First-principles data

formula  symmetry  system  method  remark  result  experimental value
TiCoSbO6  P42nm  -  PBE+U  -  largest on-site spin moment 3.100 μ_B  -
Pb2SiC  Cm  -  DFT (LDA)  -  E_f 0.64 eV per atom  -
PtMn4O5  P2/m  -  PBE+U  -  largest on-site spin moment 4.550 μ_B  -
BaHfV2O7  Imma  -  PET-OMat-S (machine-learned potential)  without LO-TO splitting  highest Γ-point phonon frequency 955 cm-1  -
B2NAs  P-6m2  -  DFT (LDA)  -  E_f 0.62 eV per atom  -
2H-aluminum nitride  -  +1% (0001) biaxial strain, out-of-plane dimension fixed  HSE06@PBE  -  calculated E_g 5.29 eV  unstrained AlN (wurtzite, P63mc): band gap = 6.28 eV (300 K)
PdPtMn2  Pmmm  +3.6% strain along [100], no Poisson relaxation  DFT-PBEsol  -  net magnetization 0.00 Bohr magnetons per atom  -
Ge2Bi3SbTe8  -  2D slab, in-plane ε_xx = ε_yy = -1.5%  MACE-MPA-0 (machine-learned potential)  -  strain energy 2.901 meV/atom; mean in-plane 2D stress (positive = tensile) -1.344 N/m  -